Computed values

PBEsol+SOC run on SrCo2CuO4 (No. 123) (remark: doubtful: the cell and its end members may not have kept one structure) finished: energy of mixing from SrCu3O4 and SrCo3O4 in the P4/mmm structure = 24.06 meV/atom